the aqueous cleavage of the Si-O bond of Si(C2H5)(CH3)2-OSiH3 (a cluster model of a silylated oxide or low-k film) by water, 3 further explicit waters, in pure water, direct path with no adduct / PBE0-D3(BJ)/SMD//B3LYP-D4 (remark: this method missed its lab check; the change with temperature is unreliable) / log10 of the Eyring rate per bond in s⁻¹ (80 °C, in pure water) -8.5 / log10 of the Eyring rate per bond in s⁻¹ (160 °C, in pure water) -5.9